crystal, case, theory, remark, result
elementary step cyclo[C(CHCH2)CHCHCHCHCH]* + O* -> cyclo[C(CHCH)CHCHCHCHCH]* + OH* on the Ru(0001) surface, -, rev-vdW-DF2, not checked against measurements, reaction energy (each species adsorbed separately) 0.51 eV
"O-transfer step from adsorbed MoOF4 to the Mo(321) surface, MoOF4* → MoF4* + O*", -, r²SCAN+rVV10//rev-vdW-DF2, this method puts whole depositions too far uphill, reaction energy (each species adsorbed separately) -1.14 eV
a-SiO2 (4.1 OH/nm²), "reaction O-H* + Hf(NMe2)4 → O-Hf(NMe2)3* + HNMe2 (Hf(NMe2)4 = tetrakis(dimethylamido)hafnium) at a full inhibitor layer of bis(dimethylamino)dimethylsilane (bound by SiMe2(NMe2)2 + H* → SiC4H12N* + C2H7N; 2.1 per nm²), less one molecule per cell,, 1.45 nm² supercell", HSE06-D3(BJ)//r²SCAN+rVV10, not checked against measurements; one patch of a glass that a learned potential made; the reference layer relaxed to a lower form; the slab has a lower form, reaction energy (from the separated reactants to the adsorbed products) -1.95 eV; reaction energy (from the separated reactants to the separated products) -1.42 eV
"ring-opening step C6(ring, ad) → C6(chain, ad) at the Rh(211) surface", "chain-C6: a chain of bare carbon atoms, ring-C6: a ring of bare carbon atoms", r²SCAN+rVV10//rev-vdW-DF2, not checked against measurements; the slab's lower magnetic state isn't used, reaction energy (each species adsorbed separately) -1.70 eV
clean (111) surface of copper, "reaction toluidine → C7H8N* + H* (by N-H scission; toluidine = p-toluidine), 0.88 nm² supercell", optB88-vdW//r²SCAN+rVV10, not checked against measurements, "reaction energy (from the separated reactants to the adsorbed products, with the surface annealed) -0.42 eV"
splitting of surface-bound HF into adsorbed fluorine and hydrogen atoms on Si-terminated tetragonal MoSi2(112), -, RPBE//rev-vdW-DF2, not checked against measurements, reaction energy (each species adsorbed separately) -1.92 eV
Cl-terminated Si0.5Ge0.5(100)-(2×1) with one Cl per dimer atom, "etch step (*Si)GeCl3 → *SiCl + GeCl2(g) (GeCl2 leaving; once the site has reacted with 2 HCl), starting coordination of the Ge site: 3 Cl at 2.15, 2.16, 2.16 Å + 1 Si at 2.45 Å, scissile bonds 2.16 and 2.45 Å, A_cell = 1.22 nm²", RPBE//r²SCAN+rVV10, not checked against measurements; includes the strain of a crowded layer; may include the relief of strain in an etched pit; one random arrangement of the alloy, "reaction energy (to the adsorbed products, before desorption) -1.04 eV"
Si3N4 (amorphous), "reaction Si-N + HF → Si-F + H-N of one molecule with one Si-N bond, single typical site: bond length 1.75 Å, Si under attack with 4 N neighbors, departing N with 3 Si neighbors and angles to the bond of 113° and 123°", PBE0-D3(BJ) on r²SCAN+rVV10 geometries, the same calculation in r2SCAN+rVV10 missed its lab check on reaction energies; a learned potential made the glass; other bonds change too; the molecule splits at another bond first; the attacked bond doesn't fully break, "reaction energy (from the free gas and the empty glass, negative if favourable) -0.10 eV"